DFT results

monoclinic ZnCd₇S₂Se₆ in Pm, No. 6, neutral Se-site vacancy (VSe) (site 5 of 6), 32-atom simulation cell, with respect to the elemental phases by PBEsol+D3(BJ) (remark: doubtful: it includes the strain energy of another functional's geometry) => formation energy E_f 3.18 eV